When CuFeSc2 (P4/mmm) is calculated with r2SCAN, the mean Sc Bader volume is 11.6 Å³, the mean Fe Bader volume is 22.1 Å³ and the mean Cu Bader volume is 22.0 Å³.

When UTeO5 (Pbcm) is calculated with r2SCAN+rVV10, the average U Bader charge is 3.07 e, the average Te Bader charge is 2.47 e and the average O Bader charge is -1.11 e.

When Ga4CuPd3La2 (P-4m2) is calculated with r2SCAN, the volume is 19.4 Å³/atom.

When PuEuF6 (R-3m) is calculated with r2SCAN+U, the hyperbolic bandwidth is 0.00 eV and the interband ε_2 averaged over 800–2500 nm is 0.14.

When Y6SbP2Se3 (C2/m) is calculated with r2SCAN, the density of states at the Fermi level with spin-orbit coupling is 0.31 per eV per atom.

When GaAuMgCa (Cmc2_1) is calculated with r2SCAN, the interband ε_2 averaged over 800–2500 nm is 32.

We ran r2SCAN on Sn6Ir7Y4 (Im-3m) and found that its reflectance at a wavelength of 450 nm is 50 %, its reflectance at a wavelength of 550 nm is 54 %, its reflectance at a wavelength of 633 nm is 53 % and its reflectance at a wavelength of 650 nm is 52 %.

We ran r2SCAN on VMnGa (P63/mmc) and found that its imaginary part of the interband dielectric function at 0.5 eV is 23, its imaginary part of the interband dielectric function at 0.75 eV is 15, its imaginary part of the interband dielectric function at 1 eV is 17, its imaginary part of the interband dielectric function at 1.25 eV is 22, its imaginary part of the interband dielectric function at 1.5 eV is 21 and its imaginary part of the interband dielectric function at 2 eV is 22.

We ran GW (G0W0 from r2SCAN) on PdRb2H4 (P4_2/mnm) and found that its calculated direct band gap is 5.50 eV, its Z(VBM) is 0.77, its quasi-particle pole strength at the conduction band bottom is 0.83, its calculated E_g^SOC is 5.46 eV and its calculated E_g^dir (with SOC) is 5.46 eV.

We ran r2SCAN on Sc3ZrRu4 (R-3m) and found that its ρλ along the worst axis is 9.15 ×10⁻¹⁶ Ω m².

When Cu5Pt2Ge (Pbam) is calculated with r2SCAN, the reflectance at a wavelength of 450 nm is 55 %, the reflectance at a wavelength of 550 nm is 59 %, the reflectance at a wavelength of 633 nm is 64 % and the reflectance at a wavelength of 650 nm is 65 %.

When Zr3CrS8 (R-3m) is calculated with r2SCAN+rVV10, the electronic DOS at the Fermi energy is 0.54 per eV per atom.

We ran r2SCAN on PdNi (R-3m) and found that its reflectance at a wavelength of 450 nm is 64 %, its reflectance at a wavelength of 550 nm is 69 %, its reflectance at a wavelength of 633 nm is 71 % and its reflectance at a wavelength of 650 nm is 72 %.

When NiB2O4 (nickel(II) metaborate) (C2/c) is calculated with HSE06, the calculated direct band gap is 5.38 eV.

When ScGdS3 (Pnma) is calculated with r2SCAN, the bulk-to-shear modulus ratio is 2.08, the compressional wave velocity is 5.36 km/s, the transverse elastic wave velocity v_t is 2.90 km/s, the mean sound speed is 3.24 km/s, the θ_D is 346 K and the minimum lattice thermal conductivity κ_min is 0.80 W/m·K.

We ran r2SCAN on Au5Ag2Cu2 (C2/m) and found that its Drude plasma frequency is 7.37 eV, its r.m.s. Fermi speed is 11.1 ×10⁵ m/s, its resistivity–mean free path product (ρλ) is 10.5 ×10⁻¹⁶ Ω m², its minimum unscreened plasma frequency is 6.85 eV, its maximum plasma energy ħω_p is 7.71 eV and its resistivity × MFP along the best axis is 9.62 ×10⁻¹⁶ Ω m².

We ran r2SCAN+U on NiSeO4 (Pmn21) and found that its electric field gradient (EFG) V_zz at nickel nuclei is 1.82 ×10²¹ V/m², its nickel electric field gradient (EFG) asymmetry parameter is 0.16, its magnitude of the Ni quadrupole coupling constant is 7.13 MHz, its maximum nickel nuclear quadrupole resonance (NQR) frequency is 3.58 MHz, its electric field gradient (EFG) V_zz at selenium nuclei is -5.59 ×10²¹ V/m² and its selenium electric field gradient (EFG) asymmetry parameter is 0.11.

We ran r2SCAN on olivine-type HoNaGeO4 and found that its 5d-projected electron count per Ho site in the occupied bands is 1.2, its occupied Ho 5d band center relative to the valence band maximum is -2.28 eV, its 4s-projected electron count per Ge site in the occupied bands is 0.5, its occupied Ge 4s band center relative to the valence band maximum is -6.11 eV, its 4p-projected electron count per Ge site in the occupied bands is 1.0 and its occupied Ge 4p band center relative to the valence band maximum is -3.32 eV.

When G-phase Ni16Mg6Si7 is calculated with r2SCAN, the mean Mg Bader volume is 5.7 Å³, the mean Ni Bader volume is 14.1 Å³ and the mean Si Bader volume is 13.1 Å³.

We ran r2SCAN on GaPCl (R-3m) and found that its bandgap (r2SCAN, SOC not included) is 1.25 eV.

When AuPdRh2Mg4 (R-3m) is calculated with r2SCAN, the formation energy is -0.61 eV per atom.

We ran r2SCAN+U on WCr4F12 (I4/mmm) and found that its calculated direct band gap is 1.05 eV and its calculated E_g^SOC is 1.01 eV.

When C6H9Br2IN2 (P-1) is calculated with r2SCAN+rVV10, the 2p-projected electron count per C site in the occupied bands is 2.8, the occupied C 2p band center relative to the valence band maximum is -5.27 eV, the 1s-projected electron count per H site in the occupied bands is 0.6, the occupied H 1s band center relative to the valence band maximum is -6.25 eV, the 2p-projected electron count per N site in the occupied bands is 3.7 and the occupied N 2p band center relative to the valence band maximum is -6.39 eV.

We ran r2SCAN+U on TiCoLi4O6 (C2) and found that its magnitude of the Ti quadrupole coupling constant is 9.62 MHz and its maximum titanium nuclear quadrupole resonance (NQR) frequency is 2.06 MHz.

When Fr3Sb (P6_3/mmc) is calculated with r2SCAN+rVV10, the electric field gradient (EFG) V_zz at antimony nuclei is 2.86 ×10²¹ V/m², the antimony electric field gradient (EFG) asymmetry parameter is 0.00, the magnitude of the Sb quadrupole coupling constant is 37.5 MHz and the maximum antimony nuclear quadrupole resonance (NQR) frequency is 11.3 MHz.

We ran r2SCAN on IrMo4Zr9 (P6_3/mmc) and found that its formation energy is -0.20 eV per atom.

When K3AgHf3S8 (R-3m) is calculated with r2SCAN, the formation energy is -1.55 eV per atom.

We ran r2SCAN on Rh4La2Ge3P (P-4m2) and found that its volume is 18.3 Å³/atom.

When MoCaSr2O6 (C2/m) is calculated with r2SCAN, the elastic tensor component C44 is 48.6 GPa, the elastic tensor component C55 is 69.9 GPa, the elastic tensor component C66 is 32.1 GPa, the elastic tensor component C15 is 5.1 GPa, the elastic tensor component C25 is -12.8 GPa and the elastic tensor component C35 is -22.9 GPa.

We ran r2SCAN+rVV10 on LaSe2 (lanthanum diselenide) (Pma2) and found that its NN Se–Se separation is 2.70 Å and its shortest La–Se distance is 3.00 Å.

When C9H6BrNO (P2_1/c) is calculated with r2SCAN+rVV10, the average C Bader charge is 0.10 e, the average H Bader charge is 0.10 e, the average O Bader charge is -0.80 e, the average N Bader charge is -0.60 e and the average Br Bader charge is -0.07 e.

When CsH5P2O6 (C2/c) is calculated with r2SCAN, the average Cs Bader charge is 0.93 e, the average H Bader charge is 0.17 e, the average P Bader charge is 3.67 e and the average O Bader charge is -1.52 e.